Calculated properties

We ran PBEsol on DyNbS4 (space group I-4m2) and found that its formation energy is -1.2 eV per atom.
We ran PBEsol on wurtzite tin carbide (ε_biax = -0.75% in the (0001) plane) and found that its calculated band gap is 1.0 eV.
We ran SevenNet-l3i5 (machine-learned potential) on ScAlSi2O7 (space group C2) (ε_biax = +1.5% in the (100) plane) and found that its energy relative to the unstrained cell is 3.648 meV/atom and its mean in-plane stress, positive in tension is 3.614 GPa.
We ran r2SCAN+D3(BJ) on Li2Be2CTe (space group P4mm) (at 5 gigapascals) and found that its density of states within about 0.2 eV of the Fermi level is 0.153 states/eV per atom.
When HfNbO4 (space group R-3m) (-1% biaxial strain in the (0001) plane) is calculated with PBE, the density of states within about 0.2 eV of the Fermi level is 0.904 states/eV per atom.
We ran PBE on Nb3AsP2 (space group Cm) (Cm order with 42% unlike pairs) (remark: doubtful: it includes the strain energy of another functional's geometry) and found that its energy relative to the Cm order with 50% unlike pairs is 0.233 meV/atom.
We ran PBEsol on CuZn5O6 (space group P3m1) (strained +2.25% in shear between [11-20] and [0001]) and found that its mean distance to the nearest neighbour is 1.962 Å, its shortest distance from O to its first shell of neighbours is 1.945 Å and its longest distance from O to its first shell of neighbours is 2.003 Å.
Measurements on ZnS0.5Te0.5 (alloy) at ambient pressure find a band gap of 2.36 eV. When Zn2STe (space group P3m1) (at 0.5 GPa) is calculated with PBE+D3(BJ), the calculated band gap is 0.2 eV.
When CdBe4S5 (space group R3m) is calculated with r2SCAN, the hole mass (harmonic mean over directions) is 0.749 m_e.
We ran PBE on W2MoO9 (space group P4/mmm) and found that its density of states within about 0.4 eV of the Fermi level is 0.104 states/eV per atom.
We ran PBEsol on Mo4S7Se (space group Cm) (+0.5% [010] uniaxial strain) and found that its calculated smallest direct gap is 1.405 eV.
We ran r2SCAN on Sr2NbSnO6 (space group P4/mmm) and found that its density of states within about 0.2 eV of the Fermi level is 0.288 states/eV per atom.